Calculations on carbon in an interstitial position adjacent to zinc on a lattice site in silicon-I (charge -1, spin 1/2, about C2v symmetry, nucleus: Si with 4 Si at 2.34 to 2.36 Å, 5.2 Å from the atom with the most spin, mean of 4 alike) with PBEsol on HSE06 geometries (remark: a lower, rearranged state exists) yield a local spin population from Voronoi analysis of 0.013 electrons.